Calculated properties

As1 Bi3 Ga3 In1 (Pmm2, #25) | r²SCAN | atomic volume: 31.0 A^3/atom
C14 Laves phase LuRe₂, (101̄0) surface plane, 13.8 Å film | HSE06 | N(E) within ~0.2 eV of EF: 0.506 states/eV per atom
Al5 Ca4 Ni1 O13 (P1, #1), far pair | mTASK | net spin magnetisation per cell: 6 Bohr magnetons | largest on-site spin moment: 2.106 Bohr magnetons
In2 Sc1 Zn1 (Cmcm, #63), V_{In}⁰ defect, 32-atom cell | HISS | N(E) within ~0.4 eV of EF: 0.365 states/eV per atom
Hf1 S3 (P2₁/m, #11), Mg_{Hf} defect, 12.5% Mg | vdW-DF-cx (remark: doubtful: the cells may be in different spin or electronic states, so their differences needn't come from the stated change) | net spin magnetisation per cell: 1.991 Bohr magnetons | largest on-site spin moment: 0.407 Bohr magnetons
Ba1 S2 Sr1 Te2 Zr1 (Cmcm, #63) | r²SCAN | ΔEf: -1.96 eV/atom
Ruddlesden–Popper Sr3V2O7 (I4/mmm), As substituting for O (site 2 of 3), 1 in 28 | HSE06 (remark: doubtful: the cell isn't fully relaxed) | N(E) within ~0.4 eV of EF: 0.000 states/eV per atom | net spin magnetisation per cell: 7 Bohr magnetons | largest on-site spin moment: 0.836 Bohr magnetons
Ga2 Si2 Sr1 (P3̄m1, #164) | r²SCAN | atomic volume: 22.4 A^3/atom
La2 Mg4 Pd1 Pt1 (Amm2, #38) | HSE06 | calculated bandgap energy: 0.00 eV
1T-VBr₂, 2D form, 4 layers | PBEsol+DMFT (remark: not the ground state) | largest lasting magnetic moment of any d shell in the paramagnetic regime: 2.992 Bohr magnetons | max. instantaneous d moment: 3.076 Bohr magnetons
Cs1 F6 Hg1 Rb1 (P3m1, #156) | LDA (remark: doubtful: the average over energy may be far from the value at the Fermi level itself, and can even change the other way) | N(E) within ~0.4 eV of EF: 0.602 states/eV per atom
Rb2PdH4 (P42/mnm), (100) surface, 11.6 Å film | HISS | valence band maximum below the vacuum level: 5.61 eV
O3 V1 Zn1 (Cmcm, #63), Cl_{O} defect (4-fold site), 1 in 18 | TASK | net spin magnetisation per cell: 7 Bohr magnetons | largest on-site spin moment: 1.535 Bohr magnetons
Zr4TiSn3O16 (Pmm2) | GGA-PBEsol | ΔEf: -2.75 eV/atom
C1 Se3 Ta3 (R3̄, #148) | vdW-DF3-opt2 | atomic volume: 18.3 A^3/atom
Au5 Sn4 (I4/m, #87), (101) surface plane, 11.3 Å film | HSE12 (remark: doubtful) | N(E) within ~0.2 eV of EF: 0.242 states/eV per atom